How well do first-principles methods describe Sc2(SO4)3 (R-3)?

### Formation energy
| source | value | notes |
|---|---|---|
| r²SCAN | -2.248 eV/atom | calculated |
| lab | -881 kcal/mol, or -2.247 eV/atom | formation enthalpy, 298 K, solution calorimetry |

### Density
| source | value | notes |
|---|---|---|
| r²SCAN | 2.52 g/cm³ | calculated |
| lab | 2.579 g/cm³ | - |
| lab | 2.575 g/cm³ | rhombohedral, powder, direct density measurement |